According to r2SCAN+rVV10, NEt3 adsorbed on bare W(110) (coverage 0.88 per nm², intact) has an adsorbate charge state from Bader charge analysis (net charge, electron gain negative) of -0.05 e and an adsorbate-induced work-function shift, Δφ of -1.49 eV. According to LAK on r2SCAN geometries, a Zn atom (bonded to 5 O; 3.45 Å from the defect) at an O vacancy (charge +2; the missing O was bonded to 2 In and 2 Zn; nearest metals Zn at 2.0 Å, Zn at 2.4 Å, In at 2.4 Å, In at 2.7 Å and Zn at 3.0 Å) in amorphous phase of In-Ga-Zn-O with 5:1:6 cation stoichiometry (remark: such values missed their lab check; a learned potential made the glass) has a C_Q(⁶⁷Zn) of -18.8 MHz. According to transition-state theory on HSE06-D3(BJ)//r2SCAN+rVV10, tricarbonyl(2,3-dimethylbutadiene)ruthenium adsorbed on a full inhibitor layer of (dimethylamino)trimethylsilane (bound by SiMe3(NMe2) + H* → SiC3H9* + C2H7N; 0.7 per nm²) on methylated a-SiO2 slab modeling SiOCH, bearing 2.8 Si-CH3 groups and 1.4 OH groups per nm² (1.45 nm² supercell) (remark: not checked against measurements; one patch of a glass that a learned potential made; the slab may have a lower form; with estimated vibrations) has a log10 of the molecular desorption rate constant in s⁻¹ at 150 °C of 12.0. According to transition-state theory on optB88-vdW//r2SCAN+rVV10, the reaction [C5H14NSi]* + HfI4 → I* + [C5H14NSi]HfI3* at a full inhibitor layer of (dimethylamino)trimethylsilane (bound by SiMe3(NMe2) → SiC5H14N* + ½ H2; 1.9 per nm²) on Ru(0001) (clean surface) (in-plane cell area 1.57 nm², pressure of the gas 10 Pa) (remark: not checked against measurements; an unconfirmed saddle; the product can fall back, so it assumes a further step that takes 1 s; with estimated vibrations) has a log₁₀ of the net reaction rate per surface site (s⁻¹) at 150 °C, side reactions ignored of -5.3, a log₁₀ of the net reaction rate per surface site (s⁻¹) at 250 °C, side reactions ignored of -7.0 and a log₁₀ of the net reaction rate per surface site (s⁻¹) at 350 °C, side reactions ignored of -8.1. At the PBE0-D3(BJ)//ωB97X-D3(BJ) level, the gas-phase dissociation EtPO3H2 → CH3CHP(O)(OH)2 + H (parent molecule: ethylphosphonic acid) (remark: not checked against measurements) shows a bond dissociation energy D_0 of 4.04 eV. At the r2SCAN with half a core hole level, an O atom (neighbours Ga at 1.87 Å (which has 5 O), Ga at 1.88 Å (5 O), Zn at 2.01 Å (5 O)) in amorphous In-Ga-Zn oxide (In:Ga:Zn = 1:2:1) (defect-free, quenched sample 1, 1 eV broadening, energy scale calibrated to ZnO's measured peak) (remark: such values missed their lab check; a learned potential made the glass) shows an O K-edge absorption onset at a cross section of 0.25 Mb of 531.75 eV, a center of gravity of the O K-edge absorption from 528 to 548 eV of 539.49 eV, a X-ray absorption peak energy Ep (O K edge, 1st of 4 peaks) of 533.8 eV, an E_peak (O K-edge XAS, 2nd of 4 peaks) of 536.7 eV, a position of the 3rd of 4 oxygen K-edge X-ray absorption peaks of 539.5 eV and an O K-edge NEXAFS peak position (4th of 4) of 543.0 eV. According to DD-RSH-CAM, Mo substituting for Zr in t-zirconia has a nearest-neighbour Mo–O distance, charge state +2 of 1.78 angstrom, a displacement of Mo from the lattice site in charge state +2 of 0.00 angstrom, a nearest-neighbour Mo–O distance, charge state +1 of 1.86 angstrom, a displacement of Mo from the lattice site in charge state +1 of 0.00 angstrom, a nearest-neighbour Mo–O distance, charge state 0 of 1.99 angstrom and a displacement of Mo from the lattice site in charge state 0 of 0.01 angstrom. According to HSE06, interstitial Au in monoclinic hafnium oxide (P21/c) (charge 0, spin 1/2, about C1 symmetry, nucleus: Au with 3 O at 2.17 to 2.35 Å and 4 Hf at 2.59 to 2.81 Å, part of the defect and with the most spin) (remark: this charge is never the stable one) has a Voronoi atomic spin population ρ of 0.289 electrons, a s-orbital spin population in the atom's PAW sphere of 0.232 electrons, a l = 1 component of the spin population in the atom's PAW sphere of 0.014 electrons and a d-orbital spin population in the atom's PAW sphere of 0.010 electrons. According to rev-vdW-DF2, pyridine adsorbed on bare TiN(100) (undissociated, 0.86 molecules/nm²) has a shortest bond length between an N atom of the adsorbate and an Ti atom of the surface of 2.08 angstrom. At the HSE06 on r2SCAN geometries level, an O atom (neighbours Ga at 1.81 Å (which has 5 O), Ga at 1.81 Å (4 O), Ga at 2.28 Å (4 O); 4.45 Å from the defect) at an O vacancy holding one H (charge 0; as H on metal; the missing O was bonded to 3 Ga; nearest metals Ga at 1.8 Å, Ga at 1.9 Å, Ga at 2.3 Å, Ga at 2.9 Å and Ga at 3.3 Å) in amorphous gallium zinc oxide with an atomic Ga:Zn ratio of 5:1 (remark: a learned potential made the glass; this form is never the stable one in HSE06) shows a s-orbital spin population in the atom's PAW sphere of 0.004 electrons and a p contribution to the atom's net spin in its projector augmented-wave (PAW) sphere of 0.039 electrons. At the RPBE//rev-vdW-DF2 level, CH3CH2CH3(ads) on NiSi(111) with Ni/Si termination (remark: the same calculation in rev-vdW-DF2 missed its lab check) shows an adsorption energy E_ads (negative = bound) of 0.18 eV and a formation energy ΔEf with respect to gaseous CH4 and H2 of 1.78 eV. According to transition-state theory on r2SCAN+rVV10, the reaction N-H* + Ti(NMe2)4 → N-Ti(NMe2)3* + HNMe2 (Ti(NMe2)4 = tetrakis(dimethylamido)titanium) at a full inhibitor layer of acetylacetone (enol) (bound by Hacac + NH2* → C5H7O2* + NH3; 3.4 per nm²) on a-Si3N4 with an areal density of 4.3 per nm² for NH2 and 4.3 per nm² for NH (in-plane cell area 1.16 nm², pressure of the gas 10 Pa) (remark: not checked against measurements; from a constrained structure, not a true saddle; its edge-sharing tetrahedra may be unusually reactive; one patch of a glass that a learned potential made; the final products' energy is unknown; the slab has a lower form; with estimated vibrations) has a log₁₀ of the net reaction rate per surface site (s⁻¹) at 150 °C, side reactions ignored of -78.2, a log₁₀ of the net reaction rate per surface site (s⁻¹) at 250 °C, side reactions ignored of -64.0 and a log₁₀ of the net reaction rate per surface site (s⁻¹) at 350 °C, side reactions ignored of -54.4. According to r2SCAN + harmonic transition-state theory, a Si dangling orbital (•Si≡Ge2Si) in the near-interface region of HfO2/SiO2 on (001)-oriented Si0.75Ge0.25 strained to the Si lattice (0.6 Å into the Si0.75Ge0.25 from interface 4, the lower (001) face of Si0.75Ge0.25 against SiO2, total charge 0, reaction: Si-H + HF → Si-F + H2) (remark: one path at one site in one model; only H's modes are counted; no tunnelling; not checked against measurements) has a kH/kD for the forward reaction at 125 °C of 2.8 and a kH/kD for the forward reaction at 400 °C of 2.0. At the r2SCAN+rVV10 level, one Pt atom on free-standing pristine monolayer 1T-HfS2 (remark: this method missed its lab check) shows an adsorption energy at the most stable site, relative to the isolated atom (positive = bound) of 4.63 eV and an E_f at the lowest-energy site (μ_Pt = bulk Pt) of 1.48 eV. At the r2SCAN on r2SCAN+rVV10 geometries level, a surface Zn atom (bonded to 3 O, and to Cl of the adsorbate; 1.7 Å below the adsorbate-free surface's top heavy atom) beside reacted Si2Cl6 (split into Cl5Si2 (on O and Zn) and Cl (on Ga)) on bare amorphous InGaZnO4 (coverage 0.86 per nm²) (remark: one small patch, and a learned potential made the glass; other products may be lower) shows a Bader charge on Zn in the ground state of 1.28 e and a Bader charge on Zn in the core-hole state, including the charge of the hole of 1.87 e. At the a mean-field microkinetic model on optB88-vdW//rev-vdW-DF2 (worse than guessing on published processes) level, thermal ABC-type ALD of Al3Ta (A = TaBr5, B = AlCl3, C = H2) on Al-terminated Al3Ta(110) (doses: 10 Pa for 2 s then 100 Pa for 10 s then 100 Pa for 10 s, with 5 s purges) (remark: this model missed its lab check; saturation is unsure, as dense layers rebuild the surface; no growth of Al3Ta, with solid Ta3Br7 favoured; that may be false, as this functional puts deposition too far uphill) shows a net Al deposition per ALD cycle at 200 °C of 0.00 atoms/nm² and a net Ta deposition per ALD cycle at 200 °C of 0.00 atoms/nm². According to rev-vdW-DF2//r2SCAN+rVV10, the reaction PH3(g) + H* → PH2* + H2(g) (exchange with a surface group; the molecule's H atom bonds to the surface group's H atom, and the rest of the molecule stays on the surface) at a surface P atom on H-covered, 2×2-reconstructed GaP(001) surface (1 H/dimer, cell area 1.18 nm²) (remark: not checked against measurements) has an adsorption energy before reaction (negative if bound) of -0.29 eV, an energy change on going from the separated reactants to the separated products of 0.28 eV, a reaction energy from separated reactants to adsorbed products, before desorption of 0.22 eV and an E_des of the gaseous product of 0.06 eV. At the HSE06 (partly with r2SCAN force constants) + T-matrix and Boltzmann transport level, Ta substituting for C in 3C-silicon carbide (q = +1, Ta relaxed off-site, no electron–phonon scattering) (remark: the same calculation in r2SCAN missed its lab check on dopants that give free carriers; the defect's scattering is probably a little low; may not be converged in the phonon mesh; rough, as it's largely extrapolated to long waves; from a small supercell, whose images affect the defect strongly) shows a phonon heat conductivity for 1 × 10²¹ defects per cubic centimeter at 300 K of 36.3 W/mK. At the PBE0-D3(BJ)/SMD//B3LYP-D4 with 12 explicit outer waters level, the dissociation CH4S ⇌ CH3S⁻ + H⁺ in water (ligand, in any protonation state: methanethiolate) (remark: the method's mean absolute error on like measurements is 1.6 log units; a structure keeps a stray imaginary mode) shows a −log₁₀ Ka (T = 25 °C) of 7.3. At the rev-vdW-DF2 level, the reaction CO* → C* + O* on Si-terminated IrSi(011) (axes b < a < c) shows a stretched C-O bond length in the TS geometry (bond breaking) of 2.24 angstrom, a rigid-slab imaginary frequency at the first-order saddle point, given as a positive number of 233 1/cm, a q_ads(TS), net Bader charge of -1.45 e and an E_ZPE(TS) − E_ZPE(IS) of -0.07 eV. At the r2SCAN level, an In atom (bonded to 6 O; to 5 O without the defect; 2.54 Å from the defect) at interstitial H (charge -1; as a hydroxyl; nearest metals In at 2.5 Å, In at 2.7 Å, In at 2.7 Å, In at 2.7 Å and In at 2.8 Å) in amorphous indium gallium oxide with an atomic In:Ga ratio of 3:1 (remark: such values missed their lab check, which had only other elements; a learned potential made the glass; it may ionize in a larger cell; metals trap two of the electrons, and in HSE06 such forms are almost never as stable as charge +1) shows a quadrupole coupling constant C_Q of ¹¹⁵In of -178 MHz and an electric-field-gradient (EFG) asymmetry η of 0.41. According to ωB97M-V/SMD//B3LYP-D4, the Si(NH2)(OH)2–N(SiH3)2 molecule in water (starting species, no attack yet on the dash-marked bond) has a bond order (Wiberg) of the Si–N linkage to the departing fragment of 0.73, an IAO partial charge of the central Si of 1.84 e, an IAO charge on the leaving N of -1.34 e, a HOMO eigenvalue of -9.826 eV and a LUMO level (possibly a diffuse orbital) of 0.737 eV. According to r2SCAN+rVV10//rev-vdW-DF2, the reaction Mo((CH3)3CN)2Cl2(g) → Mo(s) + 2 CH3C(CH2)CH3(g) + N2(g) + 2 HCl(g) (remark: this method missed its lab check, putting depositions too far uphill) has an electronic energy change of the reaction, ΔE of 3.17 eV, a reaction free energy at 200 °C with each gas at 1 bar of -0.09 eV, a reaction free energy at 300 °C with each gas at 1 bar of -0.69 eV and a reaction free energy at 400 °C with each gas at 1 bar of -1.28 eV. According to rev-vdW-DF2, a cluster of 6 Cu atoms on Si(111) with each top Si atom bonded to one CH3 (lowest-energy structure found, unreacted with the surface) (remark: the same calculation in r2SCAN+rVV10 missed its lab check) has a formation energy per atom relative to the bulk metal of 1.62 eV, an average energy per atom needed to remove all atoms of the cluster from the surface to vacuum as free atoms of 1.97 eV, a splitting energy into 4-atom + 2-atom adsorbed clusters of 2.18 eV and a splitting energy into 3-atom + 3-atom adsorbed clusters of 3.20 eV. At the ωB97M-V//ωB97X-D3(BJ) level, the gas-phase reaction Ru(EtCp)(dmpd) + Si(OH)(NH2)3 → Ru(OSi(NH2)3)(dmpd) + EtCpH (second reactant: a molecular model of a silanol on nitride; surface modeled: silicon nitride; EtCpH: 1-ethylcyclopentadiene, dmpd: 2,4-dimethylpentadienyl) (remark: another of the model's groups binds in the highest saddle, which may lie too low) shows a κ_Eckart (highest TS, 100 °C) of 1, a κ_Eckart (highest TS, 200 °C) of 1, a κ_Eckart (highest TS, 300 °C) of 1 and a κ_Eckart (highest TS, 400 °C) of 1. At the B2GP-PLYP-D3(BJ)//ωB97X-D3(BJ) level, the gas-phase dissociative ionization e⁻ + Mn(MeCp)(CO)2 → Mn(MeCp)(CO) + CO⁺ + 2 e⁻ (remark: not checked against measurements; a ground state's spin is unsure; spin-contaminated) shows a thermochemical threshold Eth(0 K) of 15.77 eV. At the RPBE + Boltzmann transport level, Ir (iridium) shows a resistivity due to electron-phonon scattering at 295 K of 5.01 micro-ohm cm, a resistivity due to electron-phonon scattering at 373 K of 6.44 micro-ohm cm and a resistivity due to electron-phonon scattering at 673 K of 11.9 micro-ohm cm. At the PBEsol level, a coherent epitaxial Fe film on Mo(100) (remark: the same calculation in r2SCAN+rVV10 missed its lab check on wetting) shows a ΔEf (ML 1) per atom vs. unstrained bulk metal, negative for wetting of -0.17 eV, a layer-resolved formation energy per atom, ML 2, relative to unstrained bulk metal of 0.16 eV, a layer-resolved formation energy per atom, ML 3, relative to unstrained bulk metal of 0.17 eV, an energy per unit area to cover the bare substrate with one monolayer taken from the bulk metal of -0.28 J/m^2, a mean adatom binding energy in the first ML, gas-phase atom reference (positive = bound) of 5.83 eV and a ΔE_bury per atom (first ML beneath one substrate layer) of 0.50 eV. According to r2SCAN, migration of the H interstitial in Ge (germanium) (path: the lowest for long-range travel, charge -1) (remark: this method missed its lab check) has a migration energy Em at ΔV/V0 = -1.5% (hydrostatic) of 0.569 eV, a migration energy Em at ΔV/V0 = +1.5% (hydrostatic) of 0.564 eV, a migration energy at -2% biaxial strain in the (001) plane for the most favorable orientation of 0.545 eV, a migration energy at +2% biaxial strain in the (001) plane for the most favorable orientation of 0.515 eV, a diffusion barrier for the most favourable orientation under uniaxial [110] loading, strain -1% of 0.550 eV and a diffusion barrier for the most favourable orientation under uniaxial [110] loading, strain +1% of 0.540 eV. At the CCSD(T)//PBE0-D3(BJ) level, the gas-phase reaction BiH2(iBu) → BiH3 + Me2C=CH2 (remark: not checked against measurements) shows a 298 K reaction enthalpy of 81.8 kJ mol⁻¹. At the r2SCAN-D4//ωB97X-D3(BJ) level, the gas-phase dissociative electron attachment e⁻ + HfCpH3 → HfH3 + Cp⁻ (remark: not checked against measurements) shows a thermochemical threshold Eth(0 K) of 3.09 eV. According to r2SCAN + a Boltzmann size-effect model, Ga (gallium) (Cmcm) ((010) single crystal, in-plane transport perpendicular to [100], fully diffuse surface scattering (p = 0)) (remark: not checked against measurements; the lattice has imaginary phonons at 295 K in one or more functionals) has a line resistivity at 295 K (5 nm CD, aspect ratio 1) of 19.2 micro-ohm cm, a line resistivity at 295 K (10 nm CD, aspect ratio 1) of 13.3 micro-ohm cm and a line resistivity at 295 K (20 nm CD, aspect ratio 1) of 10.3 micro-ohm cm.